Compound  System  Method  Remark  Electronic reaction energy [eV]  Reaction free energy with each gas at 1 bar (200 °C) [eV]  Reaction free energy with each gas at 1 bar (300 °C) [eV]  Reaction free energy with each gas at 1 bar (400 °C) [eV]
reaction 2 Ru(acac)3(g) + 21/2 [AlH(CH3)2]2(g) → Ru2Al3(s) + 4 AlH2(acac)(g) + 14 Al(CH3)3(g) + 2 Hacac(g) + 11/2 H2(g)  Hacac: acetylacetone (enol), acac: acetylacetonate  optB88-vdW//rev-vdW-DF2  this method missed its lab check, putting depositions too far uphill  -2.09  -12.54  -14.54  -16.54
reaction MoOCl4(g) + 2 H2O(g) → Mo(s) + 3/2 O2(g) + 4 HCl(g)  -  r2SCAN+rVV10//rev-vdW-DF2  this method missed its lab check, putting depositions too far uphill  8.14  6.19  5.86  5.53
reaction NiCp2(g) + 1/2 Si2H6(g) → NiSi(s) + 2 CpH(g) + 1/2 H2(g)  -  optB88-vdW//rev-vdW-DF2  this method missed its lab check, putting depositions too far uphill  -2.02  -2.49  -2.61  -2.72
reaction Ru(cymene)(chd)(g) + 43 O3(g) → Ru(s) + 16 CO2(g) + 43 O2(g) + 11 H2O(g)  chd: 1,3-cyclohexadiene, cymene: p-cymene  r2SCAN+rVV10//rev-vdW-DF2  this method missed its lab check, putting depositions too far uphill  -165.10  -182.56  -186.35  -190.04
reaction IrCp(CO)2(g) + 5/12 O2(g) → Ir(s) + 5/6 CpH(g) + 17/6 CO(g)  -  rev-vdW-DF2  this method missed its lab check, putting depositions too far uphill  0.44  -1.32  -1.65  -1.98
reaction Ru(acac)2(CO)2(g) + 3/2 SiH3Cl(g) → RuSi(s) + 4/5 CH2CCCCH2(g) + 1/2 SiHCl3(g) + 2 CH3CHO(g) + 4 CO(g) + 17/5 H2(g)  acac: acetylacetonate  r2SCAN+rVV10//rev-vdW-DF2  this method missed its lab check, putting depositions too far uphill  8.34  1.59  0.38  -0.84
reaction MoOCl4(g) + 5 SiH3N(CH3)2(g) → MoSi2(s) + 5 CH3NCH2(g) + 2 SiCl2(g) + SiO(g) + 10 H2(g)  -  rev-vdW-DF2  this method missed its lab check, putting depositions too far uphill  7.32  -1.32  -2.84  -4.38
reaction 10 TaN(s) + (CH3)2NNH2(g) → 2 Ta5N6(s) + 2 CH4(g)  -  rev-vdW-DF2  not checked against measurements  -3.41  -4.39  -4.54  -4.68
reaction Co(iPr-dad)2(g) → Co(s) + 10/3 CH3CHCH2(g) + 4 HCN(g) + 2 CH4(g)  iPr-dad: 1,4-diisopropyl-1,4-diazabutadiene  rev-vdW-DF2  this method missed its lab check, putting depositions too far uphill  6.26  -1.19  -2.58  -3.96
reaction Rh(EtCp)(chd)(g) + 26 HCOOH(g) → Rh(s) + 39 CO(g) + 43/2 H2(g) + 13 H2O(g)  chd: 1,3-cyclohexadiene  optB88-vdW//rev-vdW-DF2  this method missed its lab check, putting depositions too far uphill  39.37  1.20  -5.38  -11.97
the reaction 7 Al(CH3)3(g) + TiF4(g) → Al3Ti(s) + 4 AlF(g) + 21 CH3(g)  -  rev-vdW-DF2  this method missed its lab check, putting depositions too far uphill  41.90  29.12  26.86  24.62
reaction 15 Ni2Si(s) + Ni(iPr-amd)2(g) → Ni31Si12(s) + Si3N4(s) + 15/2 C(s) + 17/2 CH4(g)  iPr-amd: N,N'-diisopropylacetamidinate  r2SCAN+rVV10//rev-vdW-DF2  this method missed its lab check, putting depositions too far uphill  -9.67  -14.78  -15.68  -16.55
the reaction 5 Nb(CH3)3Cl2(g) + 3/2 Si2Cl6(g) + 17 H2(g) → Nb5Si3(s) + 15 CH4(g) + 19 HCl(g)  -  r2SCAN+rVV10//rev-vdW-DF2  this method missed its lab check, putting depositions too far uphill  -4.86  -9.47  -10.67  -11.80
reaction 1/2 [Cu(iPr-amd)]2(g) + 25/6 [AlH(CH3)2]2(g) → CuAl2(s) + 1/3 Al(iPr-amd)(CH3)2(g) + 2/3 AlH2(iPr-amd)(g) + 16/3 Al(CH3)3(g) + 7/2 H2(g)  iPr-amd: N,N'-diisopropylacetamidinate  RPBE//rev-vdW-DF2  this method missed its lab check, putting depositions too far uphill  0.36  -3.62  -4.38  -5.14
reaction 15/4 Mo3Si(s) + Si3H8(g) → 9/4 Mo5Si3(s) + 4 H2(g)  -  r2SCAN+rVV10//rev-vdW-DF2  not checked against measurements  -3.02  -4.50  -4.78  -5.05
reaction NbI5(g) + 13/4 SiH3N(CH3)2(g) → NbSi2(s) + 5/4 SiI4(g) + 13/4 CH3NCH2(g) + 13/2 H2(g)  -  RPBE//rev-vdW-DF2  this method missed its lab check, putting depositions too far uphill  2.42  -2.16  -2.96  -3.76
reaction 12 IrSi(s) + Si3H8(g) → 3 Ir4Si5(s) + 4 H2(g)  -  rev-vdW-DF2  not checked against measurements  -2.29  -3.43  -3.63  -3.84
reaction Pt(CH3)3Cp(g) + 2 H2(g) → Pt(s) + CpH(g) + 3 CH4(g)  -  r2SCAN+rVV10//rev-vdW-DF2  this method missed its lab check, putting depositions too far uphill  -3.51  -3.89  -4.01  -4.12
the reaction NiCl2(g) + H2(g) → Ni(s) + 2 HCl(g)  -  RPBE//rev-vdW-DF2  this method missed its lab check, putting depositions too far uphill  -0.96  -0.82  -0.80  -0.77
reaction 8 Al(C2H5)3(g) + RuCl2(CO)3(g) → RuAl6(s) + 2 AlCl(g) + 12 C2H4(g) + 12 C2H6(g) + 3 CO(g)  -  optB88-vdW//rev-vdW-DF2  this method missed its lab check, putting depositions too far uphill  3.11  -9.67  -12.15  -14.56
the reaction Co(EtCp)2(g) → Co(s) + 19/2 C(s) + 9/2 CH4(g)  -  r2SCAN+rVV10//rev-vdW-DF2  this method missed its lab check, putting depositions too far uphill  -5.29  -7.42  -7.81  -8.19
reaction 3 Rh(CH2CHCH2)3(g) + 4 SiH3CH3(g) → Rh3Si4(s) + 31/3 CH3CHCH2(g) + 7/2 H2(g)  -  optB88-vdW//rev-vdW-DF2  this method missed its lab check, putting depositions too far uphill  -8.14  -13.14  -14.19  -15.24
reaction Ni(CH2CHCH2)Cp(g) + 2/3 Si3H8(g) → NiSi2(s) + CpH(g) + CH3CHCH2(g) + 5/3 H2(g)  -  optB88-vdW//rev-vdW-DF2  this method missed its lab check, putting depositions too far uphill  -2.27  -3.28  -3.50  -3.71
reaction 2 Ni(tmeda)Cl2(g) + 4 SiHCl3(g) → Ni2Si(s) + 2 tmeda(g) + 3 SiCl4(g) + 4 HCl(g)  tmeda: tetramethylethylenediamine  r2SCAN+rVV10//rev-vdW-DF2  this method missed its lab check, putting depositions too far uphill  1.21  -1.08  -1.49  -1.91
reaction 1/2 [CoCl2]2(g) + 6 SiH3Cl(g) → CoSi2(s) + 4 SiCl2(g) + 9 H2(g)  -  optB88-vdW//rev-vdW-DF2  this method missed its lab check, putting depositions too far uphill  1.71  -2.27  -3.00  -3.74
the reaction Si3H8(g) → 3 Si(s) + 4 H2(g)  -  rev-vdW-DF2  not checked against measurements  -0.87  -2.29  -2.55  -2.82
reaction Co(iPr-dad)2(g) + 2 SiHCl3(g) → CoSi(s) + SiCl4(g) + 4 CH3CHCH2(g) + 4 HCN(g) + 2 H2(g) + 2 HCl(g)  iPr-dad: 1,4-diisopropyl-1,4-diazabutadiene  rev-vdW-DF2  this method missed its lab check, putting depositions too far uphill  8.43  -0.23  -1.80  -3.37
reaction 3 Ir(Me-amd)(CO)2(g) + 5/2 Si2H6(g) → Ir3Si5(s) + 3 CH3CHNCH3(g) + 3 HCN(g) + 6 CO(g) + 9 H2(g)  Me-amd: N,N'-dimethylacetamidinate  rev-vdW-DF2  this method missed its lab check, putting depositions too far uphill  3.16  -7.39  -9.29  -11.21
reaction Ti(C6H6)2(g) + Si2Cl6(g) + 3 H2(g) → TiSi2(s) + 2 C6H6(g) + 6 HCl(g)  -  optB88-vdW//rev-vdW-DF2  this method missed its lab check, putting depositions too far uphill  3.26  1.17  0.74  0.31
the reaction 3 Mo(C6H6)2(g) + 1/2 Si2H6(g) → Mo3Si(s) + 6 C6H6(g) + 3/2 H2(g)  -  optB88-vdW//rev-vdW-DF2  this method missed its lab check, putting depositions too far uphill  -6.05  -8.84  -9.42  -9.99
reaction Ir(C2H4)2Cp(g) + 1/2 [Al(N(CH3)2)3]2(g) → IrAl(s) + 2/3 CpH(g) + 3 CH3NCH2(g) + 8/3 C2H4(g) + 1/3 CH4(g)  -  optB88-vdW//rev-vdW-DF2  this method missed its lab check, putting depositions too far uphill  3.04  -1.49  -2.34  -3.18
reaction 10/3 RuAl(s) + [RuF5]2(g) → 10/3 AlF3(s) + 16/3 Ru(s)  -  RPBE//rev-vdW-DF2  this method missed its lab check, putting depositions too far uphill  -20.86  -19.27  -18.97  -18.65